Calculated properties

DFT-PBEsol run on B2 VRu in Pm-3m finished: net magnetic moment μ = 0.00 μB per atom